Calculated properties

We ran r2SCAN+rVV10 on the reaction CH3* + H* → CH4(g) (recombinative desorption) at two neighbouring top atoms (Ga-CH3 and Ga-H) on otherwise H-covered Al₀.₅Ga₀.₅N(0001) (H atop 3 of 4 outermost atoms, 1.02 nm² lateral cell) (remark: its k-points omit Γ, so the gap may be too wide; one random arrangement of the alloy) and found that its slab LUMO energy relative to vacuum after the reaction step (any gaseous product removed) is -4.20 eV.